First-principles data

- CoPSe [Pca21], S substituting for P, 1 in 8: SevenNet-0 (machine-learned potential) energy of substitution 0.55 eV
- Y₅Se₅S₂ [C2/m], Te(S) center, 1/6 substitution: r2SCAN energy of substitution 1.69 eV
- alpha-NiMoO4 [C2/m], Fe substituting for Ni (site 2 of 2), 1 in 4: OFR2 (remark: doubtful: it includes the strain energy of another functional's geometry) energy of substitution -0.37 eV
- A15 V₃Ir, Sn(Ir) center, 1/8 substitution: HSE06 energy of substitution 2.79 eV
- Pb₆SSe₃Te₂ [Pmm2], Bi(Pb) center (site 1 of 6), 1/24 substitution: r2SCAN (remark: doubtful) energy of substitution 0.97 eV
- diniobium carbide (Nb₂C) [P3̄m1], Au(Nb) center, 1/18 substitution: SCAN+rVV10 (remark: doubtful: it includes the strain energy of another functional's geometry) energy of substitution 2.24 eV
- Nb₄InGaB₂ [P6̄m2], Hg(Ga) center, 1/4 substitution: r2SCAN+SOC energy of substitution 0.96 eV
- 1T-titanium disulfide, Y(Ti) center, 1/9 substitution: rVV10 energy of substitution -0.18 eV
- CoIn₈ [P31m], Pb(In) center (next to 9 In), 1/24 substitution: r2SCAN energy of substitution 0.12 eV
- ordered Hf₀.₅Zr₁.₅C [P3̄m1], P(C) center (next to 6 Zr), 1/12 substitution: r2SCAN energy of substitution -0.19 eV
- Ba2Ca2PBiO [I4mm], Rb substituting for Ba (6-fold site), 1 in 10: optB88-vdW (remark: doubtful: it includes the strain energy of another functional's geometry) energy of substitution 1.53 eV
- CaSi₃ [I4/mmm], Ti(Ca) center (17-fold site), 1/16 substitution: PBEsol energy of substitution 1.20 eV